Simulation summary

Calculations on an O atom (bonded to 2 In and 1 Zn; 2.62 Å from the defect) at interstitial H (charge +1; as a hydroxyl; nearest metals In at 2.6 Å, In at 2.6 Å, Ga at 2.8 Å, Zn at 3.4 Å and In at 3.5 Å) in low-density amorphous structure of InGaZnO4 at 4.75 grams per cubic centimetre with r2SCAN meta-GGA (remark: not checked against measurements; a learned potential made the glass; without the cell's charged background, about 0.2 eV higher per unit of positive charge; with the core hole its sign may differ) yield an initial-state ΔBE(O 1s) vs. the O mean in the defect-free film of -0.29 eV and an O 1s binding energy shift without final-state effects, relative to the same atom in the absence of the defect of 0.09 eV.